We ran PET-OMat-S (machine-learned potential) on a neutral Ni-on-Ta antisite in TaNiSi (Pnma) (24-atom cell, from the pure elements) and found that its ΔEf is 1.50 eV.
When Pt substituting for Ni in Y2Ni2Ga (Immm) (1 in 12) is calculated with HSE06, the N(E) within ~0.4 eV of EF is 0.506 states/eV per atom.
When the ScHfP2(110) surface (I4_1/amd, #141) (3.7 Å film) is calculated with PBEsol, the surface energy per unit area is 1.61 J/m^2.
When the MgIn2(010) surface (Cm, #8) (10.0 Å film) is calculated with HSEsol, the work function Φ is 3.77 eV.
When In substituting for Sn in MnZnSnO4 (Imma) (1 in 4) is calculated with PBEsol, the a-axis lattice constant is 5.945 Å, the cell length b is 6.257 Å, the cell length c is 8.901 Å, the mean dopant-site bond length (CN = 6) is 2.172 Å and the per-atom volume change ΔV/V0 is -0.906 %.
We ran MACE-MPA-0 (machine-learned potential) on hafnium germanate (P-42_1m, #113) and found that its Hill shear modulus is 99.79 GPa, its Hill Young's modulus EH is 254.2 GPa, its single-crystal elastic constant C11 is 239.9 GPa, its single-crystal elastic constant C12 is 153.2 GPa, its single-crystal elastic constant C13 is 129.7 GPa and its single-crystal elastic constant C33 is 408.1 GPa.
We ran SevenNet-l3i5+D3(BJ) (machine-learned potential) on Pt replacing Al (site 4 of 4) in kyanite (Al2SiO5) (P-1, #2) (1 in 8) and found that its substitution energy E_sub is 8.42 eV.
When the Hf2Ga5(100) surface (P4/mbm, #127) (4.7 Å film) is calculated with PBEsol, the N(E) within ~0.2 eV of EF is 0.920 states/eV per atom.